uncovered (100) face of copper, O atom (in CO; bonded to C) of the adsorbed product of the step CoCp(CO)2 → Co(C5H5)(CO)* + CO*, adsorbed at an areal density of 0.99/nm²
functional: r²SCAN ΔSCF on r²SCAN+rVV10 geometries
remark: not checked against measurements; the product may have lower forms
core-level O 1s binding-energy shift (relative to O bonded to C in gaseous CoCp(CO)2, after adding the adsorbate-free surface's work function): -3.29 eV
initial-state part of the O 1s shift (relative to O bonded to C in gaseous CoCp(CO)2, after adding the adsorbate-free surface's work function): 0.25 eV
final-state (screening) part of the O 1s shift (relative to O bonded to C in gaseous CoCp(CO)2, after adding the adsorbate-free surface's work function): -3.54 eV